First-principles data

Fe13Co2 intermetallic (No. 12) by hybrid DFT (HSE06) -> calculated band gap 0.00 eV
TiVS2Se2 (P-6m2) by hybrid DFT (HSE06) -> calculated band gap 0.00 eV